Within r²SCAN+rVV10, a surface N atom (bonded to 2 Si, and to Si of the adsorbate; 0.2 Å below the adsorbate-free surface's top heavy atom) beside intact adsorbed SiCl4 on bare β-Si3N4(0001) (coverage 0.67 per nm²) (remark: the surface is metastable, as it has a lower form; at best metastable, as a reacted form is lower) is found to have a smallest bond length d(N–Si) of 1.72 angstrom, a distance from N to its farthest bonded Si neighbor of 1.77 angstrom and a nitrogen–silicon bond distance to the adsorbate of 1.72 angstrom.